Simulation summary

1. C diffusion along the (11-24)[1-100] symmetric tilt grain boundary in hcp Ru: RPBE (remark: the same calculation in r2SCAN missed its lab check) energy change on segregation from the lowest-energy site in bulk Ru (negative if energetically favourable) -1.26 eV